Simulation summary

Formula & Case & Functional & Remark & Result \\
\hline
amorphous Si$_{2}$N$_{2}$O with 1.7 × 10¹⁴ NH$_{2}$/cm², 3.4 × 10¹⁴ OH/cm² and 3.4 × 10¹⁴ NH/cm² & etch step (*NH)2(*O)Si(OH) + HCl(g) → (*NH)2SiCl(OH) + *OH (HCl breaking the Si-O back bond), at the Si that starts bonded to O at 1.62, O at 1.66, N at 1.70 and N at 1.73 Å, whose 1.66 Å bond breaks, 1.18 nm² cell & r²SCAN+rVV10 & not checked against measurements; one patch of a glass that a learned potential made; one site of one small amorphous model; the surface is metastable, as it has a lower form & reaction energy ΔE at the best site identified (product minus isolated reactants) -0.36 eV \\
the reaction N2H4* → NH2NH* + H* on Ir(111) precovered with 1.9 (Cp) per nm² & 1.61 nm² cell & RPBE//rev-vdW-DF2 & not checked against measurements; the layer has a lower arrangement that the search missed & energy change of the surface reaction, each species adsorbed on its own 0.11 eV \\
HCOOH(ads) → COOH(ads) + H(ads) on Mo(110) at a CH$_{2}$CHCHCH$_{2}$ precoverage of 1.8 nm⁻² & 1.12 nm² cell & r²SCAN+rVV10//rev-vdW-DF2 & not checked against measurements; the layer has a lower arrangement that the search missed & energy change of the surface reaction, each species adsorbed on its own -0.80 eV \\
HCl* → Cl* + H* step on Si-terminated NbSi$_{2}$(10-12) carrying a preadsorbed chlorine density of 9.1 per nm² & 1.53 nm² cell & rev-vdW-DF2 & not checked against measurements; the surface itself rearranges; the layer rearranges into a lower form than its reference; the layer rearranges into a higher form than its reference, and a lower one may exist; the layer has a lower arrangement that the search missed; the search may have missed a lower arrangement of the layer; may include a further rebuilding of the surface & energy change of the surface reaction, each species adsorbed on its own -1.11 eV \\